amorphous HfOF2, top Hf atom (originally bonded to 6 F) carrying 4 CH3 (the surface has 4 F fewer), 1.39 nm² supercell by r²SCAN+rVV10 (remark: one site of one small amorphous model) -> Bader partial charge on the hafnium atom 2.44 e, summed ligand Bader charge -2.14 e, outward movement of the Hf atom -0.02 angstrom, minimum Hf-surface bond length 2.10 angstrom, residual coordination number of the Hf atom to the surface 2
amorphous SiO2 with 4.1 OH per nm², reaction OH* + aniline → NHPh* + H2O, 1.45 nm² cell by r²SCAN+rVV10 (remark: one patch of a glass that a learned potential made; the slab has a lower form) -> length of the Si-N bond created by the reaction, measured in the product 1.73 angstrom, length of the H-O bond created by the reaction, measured in the product 0.98 angstrom
amorphous oxide with a metal composition of In:Ga:Zn = 2:1:1, 10 O atoms (those within 4 Å of the defect) at interstitial H (charge -1; as H on metal; nearest metals Zn at 1.6 Å, In at 2.1 Å, Ga at 2.7 Å, Zn at 2.8 Å and In at 3.2 Å) by r2SCAN (remark: not checked against measurements; a learned potential made the glass; usually not the lowest form at this charge; without the cell's charged background, about 0.2 eV higher per unit of positive charge) -> average initial-state O 1s core-level binding energy shift relative to the same atoms in the defect-free structure -0.06 eV
wurtzite GaN with 8.33% Y on the cation sublattice, (0001) film, ε_xx = ε_yy = -1%, single SQS cell (Ga44Y4N48), single ferroelectric domain by r2SCAN (remark: not checked against measurements) -> piezoelectric coefficient e33 0.90 C/m2, piezoelectric coefficient e31 -0.57 C/m2, piezoelectric coefficient e15 -0.36 C/m2, piezoelectric stress constant e31,f of a clamped thin film -0.85 C/m2
amorphous In-Ga-Zn oxide (In:Ga:Zn = 3:1:2), Zn atom (bonded to 4 O; 2.88 Å from the defect) at an O vacancy holding two H (charge +2; as one H on metal and a hydroxyl; the missing O was bonded to 2 In, 1 Ga and 1 Zn; nearest metals In at 2.0 Å, In at 2.2 Å, Ga at 2.2 Å, Zn at 2.9 Å and Ga at 3.4 Å) by HSE06 on r²SCAN geometries (remark: such values missed their lab check; a learned potential made the glass) -> ⁶⁷Zn quadrupole coupling C_Q (eQV_zz/h) -30.9 MHz
K–Rh pair (neutral atoms, isolated), zero of energy at infinitely separated atoms, lowest electronic state obtained by scalar-relativistic MP2 (remark: not checked against measurements) -> interaction energy at a separation of 1.8 Å -0.109 eV, interaction energy at a separation of 2 Å -1.363 eV
alpha-SnO (space group P4/nmm), Ga on Sn's site by HSE06 (remark: this method missed its lab check) -> maximum stable charge state 0.00 e, minimum stable charge q_min -1 e
NiAl (space group Pm-3m), unsupported (100) film with a thickness of 1.29 nm, made, conduction along [010] at 300 K, ordered array of 6.1 hydrogen adatoms per nm² on the upper face of 9 atomic layers ending in aluminum on both sides by r2SCAN (remark: not checked against measurements) -> ballistic electrical conductance per unit width with a rigid -0.2 eV shift of the Fermi level 14.6 G₀/nm, ballistic electrical conductance per unit width with a rigid -0.1 eV shift of the Fermi level 14.1 G₀/nm, ballistic electrical conductance per unit width with a rigid +0.1 eV shift of the Fermi level 13.6 G₀/nm, ballistic electrical conductance per unit width with a rigid +0.2 eV shift of the Fermi level 13.5 G₀/nm
wurtzite GaN, Sb(N), charge +2, spin 1, about C1 symmetry, nucleus: Ga with 3 N at 1.91 to 1.92 Å and 1 Sb at 2.44 Å, 2.44 Å from the atom with the most spin by r²SCAN on HSE06 geometries (remark: the ground state is unsure) -> e²qQ/h for ⁶⁹Ga 23.9 MHz, ∫(ρ↑ − ρ↓) dV over the atom's Voronoi cell 0.017 electrons
3C-SiC, Cl(i) diffusion, path: the lowest for long-range travel, charge +1 by HSE06 (remark: a rival form or path lies close; not checked against measurements) -> ΔP_min, lowest principal value of the transition-state elastic dipole tensor less the orientational average of the ground-state one (P > 0 for expansion) -11.8 eV, intermediate principal component of the activation elastic dipole, saddle point minus orientation-averaged ground state (positive if it expands the crystal) 5.8 eV, max. principal value of the migration dipole tensor, transition state minus orientational average of the ground state (> 0 for expansion) 10.2 eV
Pca21 Al:HfO2 (6.25% Al on the cation sublattice, 1.56% compensating V_O on the O sublattice, dopants filling adjacent (001) cation planes in sequence), stress-free conditions, Hf30Al2O63 computational cell, concerted polarization reversal of the whole cell via the tetragonal state by LDA (remark: not checked against measurements; the tetragonal structure is distorted) -> polarization reversal barrier 72.8 meV per formula unit, energy of the polarization-reversed state with respect to the starting state, for a fixed dopant arrangement 42.7 meV per formula unit, spontaneous polarization P_s (half the switched charge along c) 51.0 μC/cm2
second intermediate in the aqueous cleavage of the Si-Si bond of Si(SiH3)2(OH)-SiH3 (a cluster model of silicon) by water, 4 further explicit waters, in pure water, associative path; at this point: adduct by ωB97M-V/SMD//B3LYP-D4 -> WBI(Si–Si_leaving) 0.82, IAO partial charge of the central Si 0.71 e, q_IAO(leaving Si) 0.20 e